PBE+rVV10L gives 1T-SnSe<sub>2</sub> a computed band gap of 0.31 eV. In experiments on SnSe2 (P-3m1), the band gap is 1.0 eV (n-type).